Compound; Space group; System; Functional; Remark; Result
m-HfO₂; -; Cuᵢ-Sc_Hf, net magnetization 0 μB (q = 0), 1 μB (q = -1), metastable geometry for q = 0; HISS + one-dimensional multiphonon theory with HSE06 coupling; "one charge is never the lowest (negative U); from an extrapolated curve; such values missed their lab check badly, and real capture can be far faster"; direct multiphonon capture cross-section at 300 K (electron capture at charge 0) 6.6e-15 cm²
BN; F-43m; Cu on B's site, net spin 1 μB at charge -1 and 0 μB at charge -2; HSE06 + one-dimensional multiphonon theory; "other routes probably dominate; such values missed their lab check badly, and real capture can be far faster"; "direct multiphonon capture cross-section at 300 K (electron capture at charge -1) 1.8e-23 cm²; direct multiphonon capture cross-section at 150 K (electron capture at charge -1) 2.5e-24 cm²; direct multiphonon capture cross-section at 450 K (electron capture at charge -1) 5.9e-23 cm²; direct multiphonon capture coefficient at 300 K (electron capture at charge -1) 3.3e-16 cm³/s; activation energy of the capture cross-section near 300 K (electron capture at charge -1) 0.07 eV"
tetragonal TiSrO₃; I4/mcm; V_Ti, net magnetization 1 μB (q = -3), 0 μB (q = -4); r2SCAN + one-dimensional multiphonon theory with HSE06 coupling; "one charge is never the lowest (negative U); one charge would lose its carrier to a band; depends on the cell's size; may include a distortion of the host itself; such values missed their lab check badly, and real capture can be far faster"; direct multiphonon capture cross-section at 300 K (electron capture at charge -3) 6.3e-18 cm²
wurtzite GaN; P63mc; Be on Ga's site next to Sc on Ga's site, net spin 1 μB at charge 0 and 0 μB at charge -1; HSE06 + one-dimensional multiphonon theory; "from an extrapolated curve; near or past the s-wave limit, so it only shows fast capture; such values missed their lab check badly, and real capture can be far faster"; "direct multiphonon capture cross-section at 300 K (hole capture at charge -1) 4.4e-14 cm²; direct multiphonon capture cross-section at 150 K (hole capture at charge -1) 2.7e-14 cm²; direct multiphonon capture cross-section at 450 K (hole capture at charge -1) 5.6e-14 cm²; direct multiphonon capture coefficient at 300 K (hole capture at charge -1) 4.4e-07 cm³/s; activation energy of the capture cross-section near 300 K (hole capture at charge -1) 0.02 eV"